Computed values

crystal; symmetry; system; theory; result
MnRh2Al3; P4/mmm; +1.5% biaxial strain in the (001) plane, other dimensions held; LDA (VWN); magnetization M 0.36 Bohr magnetons per atom
Al2Ta; Cmmm, orthorhombic; -; AM05; mean atomic volume 15.7 A^3/atom